DFT results

Task: estimate the r²SCAN+rVV10 result for Cu and Ge on each other's sites in orthorhombic CuGeO3 (space group Pmma) (charge: 0).
Answer: energy cost of swapping two nearby atoms 2.17 eV

Q: What does HSE06 give for diffusion of interstitial aluminum in ordered crystalline ZnGaInO4 (q=+3) (remark: r2SCAN's barrier changed by +0.46 eV from the smaller supercell to the larger, so it may not be converged in the cell's size; In r2SCAN a form with the displaced host atom further from the guest, or the host further rearranged, lies up to 0.2 eV below the lowest compact form)?
A: The migration barrier Em in the [0 1 0] direction is 1.47 eV.

Q: What does r2SCAN give for a (001)-oriented surface of monoclinic Ni5La2B4 (space group #12) (La-terminated, with B beneath)?
A: The vacuum work function is 1.7 eV.

Task: estimate the HSE06 result for a vacancy–hydrogen defect pair (V_O–H_i) in bixbyite Sc2O3 (remark: the atom fills the vacancy).
Answer: binding energy of the complex ((V_O–H_i)⁺ from V_O²⁺ + H_i⁻, energy released on pairing) 2.86 eV and binding energy of the complex ((V_O–H_i)⁰ from V_O⁺ + H_i⁻, energy released on pairing) 1.18 eV

Task: estimate the HSE06 result for N on O's site next to Sr on La's site in hexagonal La2O3 (space group P-3m1) (remark: the host may rearrange around N_O–Sr_La(+1); the host may rearrange around N_O–Sr_La(0)).
Answer: metastable (+/0) CTL above the VBM 2.36 eV and metastable (+/0) CTL below the CBM 2.94 eV

Q: What does HSE06 give for a (110)-oriented surface of tetragonal ordered Cu2Cd0.5Zn0.5SnS4 (space group #111) (CdZnSn2S4-terminated, with Cu4S4 beneath, from the bulk band edges)?
A: The VBM depth below vacuum is 5.7 eV.

Q: What does r²SCAN+rVV10 give for the (10-11) surface of CuGeAsTe (space group R3m) (ending in half a plane of Cu over Te and, on the other side, ending in half a plane of Cu over As)?
A: The averaged surface energy E_surf is 0.59 J/m2 and the mean surface stress (fxx + fyy)/2 (tension positive) is 1.4 N/m.

Task: estimate the r2SCAN result for a random alloy of Ti3Al0.5Si0.5C2 (space group P63/mmc).
Answer: mean Ti–Al NN distance 2.80 angstrom, mean Ti–Si NN distance 2.78 angstrom, ⟨dNN(Al–Al)⟩ 3.03 angstrom, mean Al–Si NN distance 3.05 angstrom and ⟨dNN(Si–Si)⟩ 3.18 angstrom

Task: estimate the r²SCAN+rVV10 result for monoclinic SiTe2 (space group #14).
Answer: single-layer electron affinity 3.68 eV, monolayer thickness between outermost atomic centers 6.50 angstrom, bulk interlayer spacing 6.56 angstrom and shortest interatomic distance between layers 3.74 angstrom

Q: What does r2SCAN give for the (110) surface of ZnRuO4 (space group P2/c) (ending in O over O)?
A: The tensile surface stress τ averaged over in-plane directions is 1.4 N/m.

Task: estimate the r²SCAN with HSE06 band edges result for an oxygen vacancy (V_O) in lutetium aluminum garnet (Al5Lu3O12) (growth conditions giving the lowest defect formation energy) (remark: further charges may be stable).
Answer: formation energy with the Fermi level at midgap 0.66 eV

Q: What does r2SCAN give for a (131)-oriented surface of monoclinic PtY6S5 (space group #12) (PtY6S5-terminated, with PtY6S5 beneath)?
A: The vacuum work function is 2.7 eV.